Computed values

r2SCAN run on Sc2GaC in P63/mmc finished: formation energy per atom = -0.6 eV/atom
r2SCAN run on Mg2Ti2XeF14 in #2 finished: formation energy per atom = -3.3 eV/atom
r²SCAN+rVV10 run on Ba2AuP in #63 finished: formation energy per atom = -1.0 eV/atom
r²SCAN+rVV10 run on InGe3Te in #166 finished: formation energy per atom = -0.1 eV/atom
r2SCAN run on Hf3Be4C5 in #166 finished: formation energy per atom = -0.5 eV/atom
r²SCAN+D4 run on Ge7S8 in #44 finished: formation energy per atom = -0.3 eV/atom
r2SCAN run on ScOF in #187 finished: formation energy per atom = -3.9 eV/atom
HSE06 run on ScHO in R-3m finished: formation energy per atom = -2.3 eV/atom